Calculated properties

Formula	System	Theory	Remark	Length of the shortest adsorbate-to-surface N-W bond [Å]
SiMe3(NMe2) adsorbed on bare tetragonal W2N(001), of the β-Mo2N type	associative (non-dissociative) adsorption at 0.68 nm⁻²	rev-vdW-DF2	the surface is metastable, as it has a lower form; at best metastable, as a reacted form is lower in r2SCAN+rVV10	2.37